Simulation summary

HSE06//r2SCAN+rVV10 gives the removal of one surface atom as SiBr2(g) on originally adsorbate-free Si(100) with buckled dimer rows in p(2×2) order, with 8.5 Br nm⁻² added by adsorption (A = 1.18 nm² per surface cell) (remark: not checked against measurements; a rebuilt layer, which a real surface needn't reach; an upper bound) a removal energy at the easiest site found, with any ligands taken from the surface of 0.69 eV.